First-principles data

According to r2SCAN+rVV10, Fr2NaInSb2 [Ibam] has an average Bader volume per Fr atom of 47.5 Å3, an average Bader volume per Na atom of 10.8 Å3, an average Bader volume per In atom of 25.5 Å3 and an average Bader volume per Sb atom of 52.9 Å3.
At the r2SCAN+rVV10 level, KGaI4 [P2_1/c] shows an average Bader volume per K atom of 23.3 Å3, an average Bader volume per Ga atom of 15.0 Å3 and an average Bader volume per I atom of 52.4 Å3.
According to r2SCAN, CaAgSb [Pnma] has an average Bader volume per Ca atom of 14.8 Å3, an average Bader volume per Ag atom of 23.3 Å3 and an average Bader volume per Sb atom of 36.8 Å3.
At the r2SCAN level, SrBiGaO4 [Cmcm] shows an average Bader volume per Sr atom of 17.1 Å3, an average Bader volume per Bi atom of 20.8 Å3, an average Bader volume per Ga atom of 9.1 Å3 and an average Bader volume per O atom of 16.1 Å3.
At the r2SCAN level, La2Pt4Si3Sb [P-4m2] shows an average Bader volume per La atom of 20.6 Å3, an average Bader volume per Pt atom of 23.3 Å3, an average Bader volume per Si atom of 13.7 Å3 and an average Bader volume per Sb atom of 19.1 Å3.
According to r2SCAN+rVV10, RbLi2TaSe4 [Ama2] has an average Bader volume per Rb atom of 31.7 Å3, an average Bader volume per Li atom of 3.8 Å3, an average Bader volume per Ta atom of 16.2 Å3 and an average Bader volume per Se atom of 44.7 Å3.
At the r2SCAN level, Cr2BeB2 [P4/mbm] shows an average Bader volume per Cr atom of 9.3 Å3, an average Bader volume per Be atom of 2.2 Å3 and an average Bader volume per B atom of 10.2 Å3.
According to r2SCAN, TaVRuAl [F-43m] has an average Bader volume per Ta atom of 15.3 Å3, an average Bader volume per V atom of 12.1 Å3, an average Bader volume per Ru atom of 23.9 Å3 and an average Bader volume per Al atom of 8.8 Å3.
According to r2SCAN+rVV10, C13H8AgF3N4O3S2 [P-1] has an average Bader volume per F atom of 15.4 Å3.
According to r2SCAN, CrUSe3 [Pnma] has an average Bader volume per Cr atom of 11.3 Å3, an average Bader volume per U atom of 20.7 Å3 and an average Bader volume per Se atom of 27.2 Å3.
At the r2SCAN level, Cs2Pb(SeO3)2 [R-3m] shows an average Bader volume per Cs atom of 33.3 Å3, an average Bader volume per Pb atom of 22.4 Å3, an average Bader volume per Se atom of 17.1 Å3 and an average Bader volume per O atom of 17.3 Å3.
At the r2SCAN+U level, SrLaFeTiO6 [F-43m] shows an average Bader volume per Sr atom of 15.5 Å3, an average Bader volume per La atom of 18.1 Å3, an average Bader volume per Fe atom of 7.0 Å3, an average Bader volume per Ti atom of 6.4 Å3 and an average Bader volume per O atom of 12.2 Å3.
According to r2SCAN+U, FeF2 [Pbcn] has an average Bader volume per Fe atom of 9.7 Å3 and an average Bader volume per F atom of 13.5 Å3.
According to r2SCAN+rVV10, Ge4SiS6 [Cc] has an average Bader volume per Ge atom of 21.2 Å3, an average Bader volume per Si atom of 5.6 Å3 and an average Bader volume per S atom of 28.3 Å3.
According to r2SCAN, Ba2Sc2O5 [Pnma] has an average Bader volume per Ba atom of 23.6 Å3, an average Bader volume per Sc atom of 9.6 Å3 and an average Bader volume per O atom of 16.1 Å3.
According to r2SCAN+rVV10, MnSn3Te4 [Cmmm] has an average Bader volume per Mn atom of 15.4 Å3, an average Bader volume per Sn atom of 25.2 Å3 and an average Bader volume per Te atom of 36.9 Å3.